Simulation summary

| Crystal | Space group | Case | Method | Remark | Result |
|---|---|---|---|---|---|
| SrMgSn2O6 | R3, No. 146 | - | MACE-MPA-0 (machine-learned potential) | without LO-TO splitting | maximum zone-center phonon frequency (no LO-TO splitting) 622 cm^-1 |
| SrCaCu2As2 | P-3m1 | +0.75% uniaxial strain along [0001] | hybrid DFT (HSE06) | - | calculated Eg^dir 0.953 eV |